Computed values

A15 Mo3Si in Pm-3n
functional: r²SCAN
density of states within about 0.4 eV of the Fermi energy: 0.468 states/eV per atom